Crystal; Case; Functional; Remark; Ea(from adsorbed state, 250 °C) in the Arrhenius rate law [eV]; log k (base 10, k in s⁻¹) for the surface reaction from the adsorbed state at 250 °C; Decadic logarithm of the reverse reaction rate constant, k in s⁻¹, at 250 °C; log10 of the forward turnover frequency in s⁻¹ at 250 °C, neglecting the reverse reaction
a-SiO₂ substrate with 4.1 Si-CH₃ sites per square nanometre; "reaction SiMe3(NMe2) → SiMe3* + NMe2* (opening one of the surface's Si-O bonds; SiMe3(NMe2) = (dimethylamino)trimethylsilane), 1.45 nm² surface unit cell, gas-phase pressure of 10 Pa"; transition-state theory on optB88-vdW//r²SCAN+rVV10; "r2SCAN+rVV10 missed its lab check on sticking probabilities; a higher saddle may lie on the way; an unconfirmed saddle; may include the release of crowding strain; one patch of a glass that a learned potential made; the slab may have a lower form; with estimated vibrations"; 1.61; -4.5; 12.0; -10.3